Calculated properties

DFT (r2SCAN) predicts that Co substituting for Si at the Σ3 (112)[1-10] symmetric tilt grain boundary in fluorite CoSi2 (0.96 solute atoms per nm²) (remark: the functionals differ on the solute's moment) has a magnetic moment of the Co solute of 1.50 μB. DFT-PBEsol predicts that Co at the Σ7 (111) twist grain boundary in fcc Cu (on Cu sites, solute coverage 0.86 atoms/nm²) (remark: the solute's site lies off the boundary plane; the solute changed the boundary's structure) has a magnetic moment of the Co solute of 1.22 μB. DFT-PBEsol gives Co at the [1-10]-tilt Σ11 (113) symmetric grain boundary in fcc Ir (on Ir sites, solute coverage 1.17 atoms/nm²) a magnetic moment of the Co solute of 1.36 μB. DFT (LDA) gives Co in fcc Rh (at the Σ7 (321)[-111] STGB) (on Rh sites, solute coverage 3.7 atoms/nm²) a magnetic moment of the Co solute of 1.22 μB. DFT (LDA) predicts that RuAl (CsCl structure) Σ3 (112)[1-10] STGB containing Co substituted for Ru (2.29 solute atoms/nm²) (remark: the functionals differ on the solute's moment) has a magnetic moment of the Co solute of 0.74 μB. DFT (LDA) gives Co at the symmetric (11-21)[1-100] tilt GB in Ru (hcp) (on Ru sites, solute coverage 2.39 atoms/nm²) (remark: the functionals differ on the solute's moment) a magnetic moment of the Co solute of 0.13 μB. DFT (r2SCAN) gives Co at the Σ9 (114)[1-10] symmetric tilt boundary in body-centred cubic W (on W sites, solute coverage 4.69 atoms/nm²) (remark: the functionals differ on the solute's moment) a magnetic moment of the Co solute of 1.26 μB. DFT-PBEsol predicts that the C11b MoSi2 (112)[1-10] symmetric tilt GB with Co on Si sites (1.22 solute atoms/nm²) (remark: the functionals differ on the solute's moment) has a magnetic moment of the Co solute of 0.47 μB.